Calculated properties

formula  case  method  remark  result
(111)-cut slab of cubic HfO2 (P-43m) with 2 cationic layers and vacuum on both sides  bare  r²SCAN+rVV10  not checked against measurements; the film left that phase as it relaxed, and what it became depends on the search  layer-resolved ECoN averaged over both slab faces, cation layer 1 from the surface 6.8
Pca2_1 ZrO2 (011) slab in vacuum (8 cation layers)  polar axis c, with 1 HF taken up on each face per 38 Å² cell  r²SCAN+rVV10  not checked against measurements; it may have no barrier to the lower form; only metastable  effective coordination number (ECN) in cation layer 1, counting from the positively polarised face 5.7; effective coordination number (ECN) in cation layer 2, counting from the positively polarised face 6.9; effective coordination number (ECN) in cation layer 3, counting from the positively polarised face 6.3; effective coordination number (ECN) in cation layer 4, counting from the positively polarised face 6.4; effective coordination number (ECN) in cation layer 5, counting from the positively polarised face 6.3; effective coordination number (ECN) in cation layer 6, counting from the positively polarised face 6.6
substrate-free Hf0.5Zr0.5O2 film 8 cation layers thick, cut parallel to the (100) plane of the tetragonal P42/nmc crystal  indexed on a 3.6 × 3.6 × 5.2 Å cell, Hf and Zr in alternate planes, 1×2 cell, bare  r²SCAN+rVV10  not checked against measurements; the film left that phase as it relaxed, and what it became depends on the search  layer-resolved ECoN averaged over both slab faces, cation layer 1 from the surface 5.6; layer-resolved ECoN averaged over both slab faces, cation layer 2 from the surface 6.5; layer-resolved ECoN averaged over both slab faces, cation layer 3 from the surface 6.3; layer-resolved ECoN averaged over both slab faces, cation layer 4 from the surface 6.4